Q: What does scalar-relativistic PBE0 give for an isolated pair of neutral C and Ga atoms (lowest electronic state found, head-on collision, by centre-of-mass energy) (remark: not checked against measurements)?
A: The distance of closest approach at 1000 eV is 0.3596 angstrom and the distance of closest approach at 3000 eV is 0.2198 angstrom.

Task: estimate the scalar-relativistic PBE0 result for a pair of neutral Ti and In atoms in vacuum (lowest electronic state found, head-on collision, by centre-of-mass energy) (remark: not checked against measurements).
Answer: distance of closest approach at 1000 eV 0.604 angstrom and distance of closest approach at 3000 eV 0.4177 angstrom